Simulation summary

We ran r2SCAN+rVV10 on the reaction O-H* + In(acac)3 → O-In(acac)2* + Hacac (first ligand exchange) on α-cristobalite SiO2(101) with 4.9 single silanols per nm² (1.63 nm² cell) and found that its Hirshfeld net atomic charge of the reacting indium in the activated complex is 0.67 e, its E_HOMO (slab, vs. vacuum, after reaction, any gas product removed) is -5.97 eV, its slab LUMO energy relative to vacuum after the reaction step (any gaseous product removed) is -2.54 eV and its change in outward dipole moment per cell from the pre-reaction to the post-reaction surface (any gaseous product removed) is 0.76 e Å. When SiHI2 adsorbed on Ni-terminated δ-Ni2Si(100) (axes b < a < c) precovered with 5.7 CO per nm² (1.05 nm² cell) is calculated with optB88-vdW//rev-vdW-DF2 (remark: the same calculation in rev-vdW-DF2 missed its lab check on clean surfaces; the layer rearranges into a higher form than its reference, and a lower one may exist; an adsorbed state may be short-lived), the weakening of adsorption relative to the clean surface (positive if weaker) is 0.71 eV. When P adsorbed on Al/Ni-terminated NiAl(110) (lowest-energy site at a coverage of 1.4 P/nm²) is calculated with r2SCAN+rVV10 on rescaled rev-vdW-DF2 geometries (remark: the same calculation in rev-vdW-DF2 missed its lab check on pure metals), the energy change on dissociating gaseous PH₃ into one P adatom and 3/2 H₂(g) (negative if energy is released) is -1.00 eV. When an I atom (bonded to Ti of the surface) of the adsorbed product of the step SiH2I2 → SiH2I* + I* on bare TiN(100) (coverage 0.86 per nm²) is calculated with r2SCAN+rVV10 (remark: the program warned about the relaxation's electronic state; the product may have lower forms), the bond length between adsorbate I and surface Ti is 2.78 Å and the perpendicular height above the outermost heavy atom of the adsorbate-free substrate is 2.8 Å. When the reaction SiH2Br2(g) → SiH2Br* + Br* (dissociative adsorption) at neighbouring atoms of two dimers in one row (bare Si and bare Si) on hydrogen-passivated (2×1) reconstruction of the silicon (001) surface, outside the reaction site (surface cell area 2.36 nm²) is calculated with transition-state theory on rev-vdW-DF2//r2SCAN+rVV10 (remark: r2SCAN+rVV10 missed its lab check on barriers; a barrierless path may exist), the decadic logarithm of the rate per available site in 1/s, from the gas phase over the barrier, at 1 Torr and 600 °C is 4.1, the decadic logarithm of the rate per available site in 1/s, from the gas phase over the barrier, at 1 Torr and 800 °C is 3.6 and the decadic logarithm of the rate per available site in 1/s, from the gas phase over the barrier, at 1 Torr and 1000 °C is 3.3. When the strontium-vacancy pair (Sr_Hf–V_O) in baddeleyite-type hafnium oxide (charge +1, spin 1/2, on the O site with 3 Hf at a mean 2.08 Å, about C1 symmetry, nucleus: Sr with 7 O at 2.29 to 3.08 Å, part of the defect, 2.34 Å from the atom with the most spin) is calculated with DD-PBE0 on HSE06 geometries (remark: this charge is never the stable one; the sign means little, as η is near 1), the nuclear quadrupole coupling constant of ⁸⁷Sr is 124 MHz. We ran harmonic transition-state theory on rev-vdW-DF2 on I abstraction from CH₃CH₂I* forming C₂H₅* and I* on Rh(111) functionalized with 1.9 acac per nm² (1.57 nm² cell, acac: acetylacetonate) (remark: this method missed its lab check on clean surfaces' barriers) and found that its log10(k_f/s⁻¹) at 200 °C is 9.2, its log10(k_f/s⁻¹) at 300 °C is 9.9, its log10(k_f/s⁻¹) at 400 °C is 10.3 and its log10 of the reverse rate constant in s⁻¹ at 300 °C, per site at unit coverages is -2.6. We ran LAK ΔSCF on r2SCAN geometries on a Zn atom (neighbours O at 1.84, 1.85 and 1.96 Å; nearest metal Zn at 2.77 Å; 3.69 Å from the defect) at an O vacancy (charge +2; the missing O was bonded to 1 Ga and 3 Zn; nearest metals Ga at 1.8 Å, Zn at 2.0 Å, Zn at 2.3 Å, Zn at 2.5 Å and Ga at 2.9 Å) in amorphous InGaZnO_x (In/Ga/Zn molar ratio 1/1/4) (remark: not checked against measurements; a learned potential made the glass; without the cell's charged background, about 0.2 eV higher per unit of positive charge) and found that its E_B(Zn 2p) − ⟨E_B(Zn 2p, defect-free film)⟩ is 0.76 eV. We ran HSE06 on r2SCAN geometries on an In atom (bonded to 7 O; to 6 O without the defect; 2.60 Å from the defect) at interstitial H (charge -1; as a hydroxyl; nearest metals In at 2.6 Å, In at 2.6 Å, In at 2.6 Å, Ga at 2.8 Å and In at 2.9 Å) in amorphous In-Ga oxide (In:Ga = 2:1) (remark: such values missed their lab check, which had only other elements; a learned potential made the glass; it may ionize in a larger cell; metals trap two of the electrons, and in HSE06 such forms are almost never as stable as charge +1) and found that its nuclear quadrupole interaction constant C_Q(¹¹⁵In) is -155 MHz. When the reaction WF6 → WF5* + F* (dissociative adsorption) on bare GaN(10-10) surface (surface cell area 0.99 nm²) is calculated with r2SCAN+rVV10 (remark: this method missed its lab check on barriers; a higher saddle may lie on the way; the saddle covers only a later part of the step), the activation energy from the adsorbed state is 0.16 eV and the TS energy vs. separated reactants is -2.43 eV. We ran HSE on a Ga vacancy near the interface between SiO₂ and GaN(1-100) (3.4-Å depth into GaN relative to interface 2, bonded to 4 N atoms) (remark: one site in one model) and found that its total spin magnetization in charge state -1 is 2 Bohr magnetons, its shortest N-N distance across the vacancy in charge state -1 is 3.42 Å and its Hirshfeld spin population of the most spin-polarized atom, N, charge state -1 is 0.75 Bohr magnetons. When subsurface interstitial S under the Ni/Si-terminated NiSi(010) surface (axes b < a < c, 1.7 S atoms/nm², most stable site up to 2.15 Å deep) is calculated with BEEF-vdW on rescaled rev-vdW-DF2 geometries (remark: the same calculation in rev-vdW-DF2 missed its lab check on pure metals; metastable, as a structure with a displaced host atom lies over 1 eV lower), the absorption energy (S referenced to gas-phase H₂S − H₂, negative = exothermic) is 2.39 eV and the energy relative to adsorbed S is 4.16 eV. When a Zn atom (neighbours O at 1.89, 1.94, 1.97 and 2.22 Å; nearest metal Zn at 2.92 Å; 6.52 Å from the defect) at an O vacancy holding one H (charge 0; as H on metal; the missing O was bonded to 2 Ga and 1 Zn; nearest metals Ga at 1.7 Å, Zn at 2.0 Å, Ga at 2.9 Å, Zn at 3.0 Å and Zn at 3.3 Å) in amorphous oxide of Ga and Zn in the atomic ratio 1:5 is calculated with HSE06 on r2SCAN geometries (remark: not checked against measurements; a learned potential made the glass; it may ionize in a larger cell; the isotropic part lacks core polarization; this form is never the stable one in HSE06), the a_iso(⁶⁷Zn) is 16.2 MHz, the principal ⁶⁷Zn hyperfine coupling constant of smallest magnitude is 15.6 MHz, the zinc-67 principal hyperfine parameter A of intermediate magnitude is 15.9 MHz and the ⁶⁷Zn hyperfine principal value (largest in magnitude) is 17.0 MHz. We ran HSE on the arsenic-vacancy–oxygen complex near the interface of Al₂O₃-capped cation-terminated In₀.₅Ga₀.₅As(001) (2.0 Å deep in In₀.₅Ga₀.₅As, from interface 1 at its cation-terminated top (001) face bordering Al₂O₃) (remark: one site in one model) and found that its total spin magnetization in charge state +1 is 0.00 Bohr magnetons, its minimum bond length at the O atom (O–Ga bond), charge state +1 is 1.955 Å and its intrinsic atomic orbital charge, O atom, q = +1 is -0.77 e. When a Zr atom (bonded to 4 O at 2.02 to 2.17 Å and 1 N at 2.22 Å; 2.0 Å from the defect's centre; 2.3 Å into the monoclinic ZrO2(010) from the electrode's outer plane) at an O vacancy (2.0 Å into the monoclinic ZrO2(010) from the electrode's outer plane) in a stack of TiN(001)/ZrO₂(010)/TiN(001) heterostructure with ZrO₂ in the monoclinic phase is calculated with r2SCAN ΔSCF (remark: atoms' shifts narrowly missed their lab check; one small model of the interface; the stack has a lower, rebuilt form; the stack's own moments are left out; without the defect, a final state screened by an electron from the metal, up to 1 eV under the poorly screened one; a final state screened by an electron from the metal, up to 1 eV under the poorly screened one), the Zr 3d chemical shift relative to the same atom in the absence of the defect is -0.30 eV. When Be/Si co-doped zinc-blende AlN (8.33% Be and 8.33% Si, as fractions of cation sites) (zero external stress, random alloy modelled by one Al₄₀Be₄Si₄N₄₈ SQS) is calculated with GGA-PBEsol (remark: not checked against measurements), the a-axis lattice constant is 4.329 Å. We ran rev-vdW-DF2 on an ordered monolayer of the amine C6H7N (R-NH2 → RNH2*, R = phenyl) on clean Ti(0001) single-crystal surface (2-molecule cell, 4.49 molecules/nm²) (remark: r2SCAN+rVV10's magnetism here may be an artefact; not every molecule is bonded to the surface; a ring has leant over, and binds through its carbons; without spin, though the layer may be magnetic) and found that its average number of bonds anchoring the adsorbate to the surface is 6.5 per molecule, its average C–Ti bond length (molecule–surface) is 2.32 Å and its N–Ti adsorption bond length (N of the molecule, Ti of the surface) is 2.15 Å. When the product complex of the gas-phase protolysis Nb((CH3)3CN)(N(CH3)2)3 + CH3CH(CH3)OH → Nb(CH3CH(CH3)O)((CH3)3CN)(N(CH3)2)2 + HN(CH3)2 (singlet state) is calculated with PW6B95-D3(BJ)//ωB97X-D3(BJ) (remark: not checked against measurements), the enthalpy at 298 K with respect to the infinitely separated reactants is -107.9 kJ/mol. We ran LDA on a BaTiO₃/BaZrO₃ superlattice (perovskite structure, (001) orientation) (2 and 2 cation planes in turn, stress-free, space group Pnc2, pseudocubic axes a ≤ b) (remark: not checked against measurements) and found that its average polar displacement of Ti along a is 0.150 Å, its mean Ti polar displacement along the b axis is 0.150 Å and its site-averaged Ti polar displacement δ_c is 0.000 Å. When the gas-phase reaction Hf(MeCp)2(CH3)2 + Si(NH2)4 → Hf(MeCp)(CH3)2(NH2) + Si(NH2)3(cyclo[C(CH3)CHCHCHCH]) (second reactant: a molecular model of an amino group; surface modeled: silicon nitride) is calculated with transition-state theory with Eckart tunneling on PBE0-D3(BJ)//ωB97X-D3(BJ) (remark: not checked against measurements; another of the model's groups binds in the highest saddle, which may lie too low), the log₁₀[k_∞(100 °C)/(cm³ molec⁻¹ s⁻¹)] is -39.6, the log₁₀[k_∞(200 °C)/(cm³ molec⁻¹ s⁻¹)] is -34.8, the log₁₀[k_∞(300 °C)/(cm³ molec⁻¹ s⁻¹)] is -31.6 and the log₁₀[k_∞(400 °C)/(cm³ molec⁻¹ s⁻¹)] is -29.3. We ran LAK with a full core hole on r2SCAN geometries on an O atom (neighbours Ga at 1.86 Å (which has 4 O), Ga at 1.86 Å (5 O), Zn at 1.93 Å (4 O)) in a-InGaZnO₄ (cooling rate 3 K/ps) (defect-free quenched configuration #6, spectral broadening 1 eV, measured ZnO peak used as the energy calibration standard) (remark: such values missed their lab check; a learned potential made the glass) and found that its photon energy at which the O K-edge absorption cross section first reaches 0.25 Mb is 532.66 eV, its centroid energy of the O K-edge absorption spectrum between 528 and 548 eV is 538.91 eV, its location of the 1st of 2 maxima in the O K-edge absorption cross-section is 535.4 eV and its energy position of oxygen K-edge XANES peak 2 of 2 is 542.4 eV. We ran ωB97M-V/SMD//B3LYP-D4 on the first intermediate in the aqueous oxidation of the Si-Ge bond of Si(OH)3-GeH3 (a cluster model of SiGe) by H2O2 with F⁻ (3 further explicit waters, etchant at 1 mol/L, its parts already together, multistep oxidation; at this point: adduct) and found that its Si–Ge(leaving group) Wiberg bond index is 0.82, its IAO atomic charge at the Si centre is 1.61 e, its IAO charge on the leaving Ge is 0.08 e and its bond order (Wiberg) of the new Si–F linkage is 0.44. When a Ga atom (bonded to 4 O at 1.82 to 1.93 Å) (the lower in coupling of 2 such) in amorphous InGaZnO_x (In/Ga/Zn molar ratio 1/2/1) (defect-free quenched configuration #7) is calculated with r2SCAN with semicore states (remark: such values missed their lab check; a learned potential made the glass), the ⁷¹Ga C_Q is -12.1 MHz. We ran PBEsol on HSE06 geometries on Pt on Ge's site in rutile GeO2 in P42/mnm (charge +1, spin 1/2, about D2h symmetry, nucleus: Pt with 6 O at 1.91 to 1.95 Å, part of the defect and with the most spin) and found that its atomic spin population (Voronoi partitioning) is 0.319 electrons.